Compound  Space group  System  Functional  Remark  Result
intermetallic Tm<sub>3</sub>Mg<sub>2</sub>Al(01-11) surface  No. 164  -  r2SCAN  -  surface energy 1.3 J/m2
Zn<sub>8</sub>Ti<sub>7</sub>GeN<sub>16</sub>  No. 1  -  r2SCANh  -  volume 12 Å³/atom
CdBeSe<sub>2</sub> (cadmium beryllium selenide)  No. 115  -  r2SCAN+rVV10  no self-trapped carrier was found  hole self-trapping energy 0.00 eV
Hf2GaN  P63/mmc  -  r2SCAN  -  energy of formation -1.2 eV/atom
intermetallic ScZr<sub>3</sub>  No. 194  -  LDA  -  energy of formation 0.0 eV/atom
Al2SeO6  P42/mnm  -  HSE06  -  theoretical band gap 3.5 eV
ordered Cd<sub>0.75</sub>Zn<sub>0.25</sub>S  No. 215  -  DD-r2SCANH with spin-orbit coupling  -  excess of the least direct gap over the band gap by DD-r2SCANH 0.00 eV
V2RuGe  Ama2  (211) surface  r2SCAN  -  surface energy 2.4 J/m2
Ca<sub>3</sub>Cr<sub>2</sub>O<sub>7</sub> (calcium chromium oxide)  No. 36  (100) surface  r2SCAN  on (100), nearest to Ca and O  barrier to splitting adsorbed H2 in r2SCAN 0.26 eV; barrier to splitting gaseous H2 in r2SCAN 0.167 eV; transition-state energy for splitting H2 in r2SCAN 0.17 eV
α-GaPO4  P3121  (01-12) surface  r2SCAN  -  semilocal electron affinity 3.04 eV; semilocal ionisation energy 8.40 eV
TiAlGe (titanium aluminum germanide)  No. 63  -  r2SCAN  -  shear modulus 84 GPa; Young's modulus 203 GPa
La4Ti5Te3O24  P1  -  HSE06  -  theoretical band gap 3.3 eV
TiGa<sub>31</sub>Sb<sub>24</sub>As<sub>8</sub>  No. 1  -  HSE06  -  theoretical band gap 1.0 eV
intermetallic Fe<sub>3</sub>Ni<sub>3</sub>Pt<sub>2</sub>  No. 69  -  r2SCAN  -  shear modulus 97 GPa; Young's modulus 252 GPa
2H-NbS2  P63/mmc  -  r2SCAN+rVV10  -  volume 20 Å³/atom
NiAs-type ScTe  P63/mmc  (10-12) surface  r2SCAN+rVV10  -  surface energy 0.9 J/m2
chalcostibite CuSbS<sub>2</sub>(001) surface  -  -  r2SCAN+rVV10  -  surface energy 0.4 J/m2
La4Mg3O9  Cc  (111) surface  r2SCAN  perhaps lowered by a distortion  surface energy 0.9 J/m2
CaCo<sub>2</sub>Si<sub>3</sub> (calcium cobalt silicide)  No. 139  (001) surface  r2SCAN  on the first side of (001), with the saddle 0.18 eV below the gas  barrier to splitting gaseous NH3 in r2SCAN 0.00 eV
Co8Sn  I4/mmm  -  r2SCAN  -  volume 12 Å³/atom
intermetallic La<sub>3</sub>Au<sub>3</sub>Bi<sub>4</sub>  No. 220  -  r2SCAN  -  shear modulus 36 GPa; Young's modulus 92 GPa
Ga2SnTe  I-42d  -  r2SCAN+rVV10  -  shear modulus 27 GPa; Young's modulus 67 GPa
SrP<sub>3</sub> (strontium phosphide)  No. 12  (11-1) surface  r2SCAN  -  surface energy 0.7 J/m2
B2 CaPd(211) surface  -  -  r2SCAN  -  work function 2.8 eV